First-principles data

According to LAK, Cs₂Fe₂Cl₃I₃ (space group Cm, No. 8) (remark: doubtful: it includes the strain energy of another functional's geometry) has an E_form of -1.38 eV per atom.